Calculated properties

| formula | symmetry | system | method | remark | result |
|---|---|---|---|---|---|
| Mg3Y3PdGa2 | P31m | neutral Y interstitial, 27-atom cell | OFR2 | doubtful: a label or description may not fit the structure that was computed | density of states within about 0.4 eV of the Fermi energy 0.550 states/eV per atom |
| Ta₄Ru₃Al intermetallic | P4/mmm, No. 123 | (110) facet, 4.2-Å-thick slab | HSE06 | - | density of states within about 0.2 eV of the Fermi energy 0.743 states/eV per atom |
| BaAgInP₂ (barium silver indium phosphide) | C2/m, No. 12 | (110) facet, 8.1-Å-thick slab | r2SCAN | - | theoretical smallest direct gap 1.101 eV |
| RbAuSeS₂ | C2/c, No. 15 | (100) facet, 12.1-Å-thick slab | r2SCAN | - | electron affinity 3.25 eV |
| TaIr₂Cu intermetallic | I4/mmm, No. 139 | neutral Cu vacancy, pure-element reservoirs, 32-atom supercell | r2SCAN+rVV10 | - | E_form 1.72 eV |
| Ni₂HfGe₂ (nickel hafnium germanide) | P4/nmm, No. 129 | - | PBEsol | - | elastic tensor component C33 221.9 GPa; elastic tensor component C44 50.71 GPa; Hill-averaged Poisson ratio 0.348; longitudinal wave velocity of the polycrystalline aggregate 4.774 km/s; isotropic aggregate VS 2.305 km/s; Debye temperature derived from elastic moduli 318.0 K |
| PdAu8 | - | (110) film, about 12 Å thick ({100} on the underlying cubic axes), with Pt for the outermost Au | PBEsol | - | mean nearest-neighbour distance 2.781 Å; thickness t measured between outermost atomic centres 9.840 Å; nearest-neighbour separation between a substitutional atom and the host film 2.745 Å |
| In5Ga3P8 | Cm | neutral In vacancy (site 3 of 5), 32-atom cell, from the pure elements | MACE-MPA-0 (machine-learned potential) | - | E_form 2.67 eV |
| Sc2PbZrO6 | Pmn21 | neutral Pb vacancy, 40-atom cell, from the pure elements | BEEF-vdW | doubtful: it includes the strain energy of another functional's geometry | E_form 2.92 eV |
| Cs₂ThIBr₅ | I4mm, No. 107 | - | BEEF-vdW | - | average volume per atom 45.7 A^3/atom |
| InTeS₂ | R3̄m, No. 166 | (112̄0) facet, 7.5-Å-thick slab | HSEsol | doubtful: it includes the strain energy of another functional's geometry | γ_surf 0.34 J m-2 |
| Ni₂AuAgSn₄ intermetallic | C2/m, No. 12 | (010) facet, 6.1-Å-thick slab | PET-OMat-S (machine-learned potential) | - | γ_surf 0.79 J m-2 |
| GaAl₄As₃Sb₂ | I4̄m2, No. 119 | - | PET-MAD-S 1.6 (machine-learned potential) | - | bulk modulus K 60 GPa |
| Fe₃Pt₅Co₂ intermetallic | P2/m, No. 10 | - | PBEsol | - | theoretical electronic band gap 0.00 eV |
| BaPtBiO₆ (barium platinum bismuth oxide) | P312, No. 149 | neutral interstitial Cu, pure-element reservoirs, 27-atom supercell | PBEsol | - | E_form -1.75 eV |
| Mg2Ga2S2Se3 | P-3m1 | sheet, 2 layers | HSE06+D3 | - | electron affinity 3.67 eV |
| Ti₅Te₄ (titanium telluride) | I4/m, No. 87 | (101) facet, 10.3-Å-thick slab | vdW-DF3-opt1 | - | electron work function 3.86 eV |
| Sn₂S₂SeTe | Pm, No. 6 | 2D sheet, 2-layer slab | v2-sregTM | doubtful | electron work function 5.82 eV |
| CoNi₂Al₄ intermetallic | C2/m, No. 12 | (100) facet, 8.7-Å-thick slab | r2SCAN | - | density of states within about 0.2 eV of the Fermi energy 0.365 states/eV per atom |
| Sr2InGa3O8 | R-3m | - | HSE06 | - | Debye temperature derived from elastic moduli 346.6 K |
| Ge₉Si₇ | R3m, No. 160 | P incorporated on the Ge sublattice (site 6 of 9), 1 in every 27 substituted | r2SCAN | - | lattice parameter a 3.932 Å; unit-cell parameter c 76.81 Å; mean dopant-site bond length (CN = 4) 2.367 Å; ΔV/V (per-atom volumes) -0.512 % |
| NbMnAs (niobium manganese arsenide) | P6̄2m, No. 189 | - | PBEsol+DMFT | not the ground state | largest paramagnetic-state d-shell local moment at long times 2.209 μ_B; maximum short-time (τ = 0) d-shell moment 2.788 μ_B |
| Ni₄Cu₅ intermetallic | I4/mmm, No. 139 | - | MEAM (force field) | - | average volume per atom 11.4 A^3/atom |
| InRhCu10 | Cm | - | PET-OMAD-S (machine-learned potential) | - | isotropic aggregate VS 2.190 km/s; Debye temperature derived from elastic moduli 317.8 K |
| Sc2Te3 | R-3c | - | HSE06 | - | electron band mass 0.53 m_e |
| Zr₂Ti₃Ir intermetallic | R3̄m, No. 166 | vanadium incorporated on the Ti sublattice, 1 in every 12 substituted | PET-OMat-S (machine-learned potential) | - | substitution energy 0.13 eV |
| Sr₂InSn intermetallic | P2₁/m, No. 11 | (100) facet, 18.7-Å-thick slab | OFR2 | - | density of states within about 0.2 eV of the Fermi energy 0.568 states/eV per atom |
| Cu₂B₂SSe₃ | C2, No. 5 | Te incorporated on the S sublattice, 1 in every 4 substituted | HSE06 | - | theoretical largest spacing between adjacent energy levels near the Fermi level 2.328 eV; theoretical gap between the highest occupied and lowest unoccupied levels 2.328 eV |
| CaNiSi₂ (calcium nickel silicide) | Cmcm, No. 63 | (001) facet, 7.8-Å-thick slab | PBEsol | - | γ_surf 1.39 J m-2 |
| InGaPAs | Pmm2 | (100) surface, 10.1 Å film | HSE06 | - | theoretical smallest direct gap 1.632 eV |
| InGa5BAs7 | R3m | - | HSE06 | - | theoretical gap between the highest occupied and lowest unoccupied levels 0.017 eV |
| Zn₂Sn₂NAs₃ | C2, No. 5 | In incorporated on the Zn sublattice, 1 in every 8 substituted | HSE06 | - | theoretical gap between the highest occupied and lowest unoccupied levels 0.000 eV |